DFT results

r2SCAN run on SrCaNi (Pnma) finished: magnetic moment per atom = 0.00 μB/atom
r2SCAN run on ordered CuGa₀.₅Al₀.₅Se₂ (I4̄) finished: magnetic moment per atom = 0.00 μB/atom
r2SCAN run on Sr₄Mg₃ (I4/mmm) finished: magnetic moment per atom = 0.00 μB/atom
r²SCAN+rVV10 run on RaThSbS (P4/nmm) finished: magnetic moment per atom = 0.00 μB/atom
r2SCAN run on ordered Mg₀.₅Zn₀.₅HfAl₄ (Pmm2) finished: magnetic moment per atom = 0.00 μB/atom
r²SCAN+rVV10 run on CsTa₂₅Te₆Se₄ (P4̄) finished: magnetic moment per atom = 0.00 μB/atom
r2SCAN run on RuPt₄ (R3̄m) finished: magnetic moment per atom = 0.00 μB/atom
r2SCAN run on ordered In₂Se₁.₅S₁.₅ (I4₁md) finished: magnetic moment per atom = 0.00 μB/atom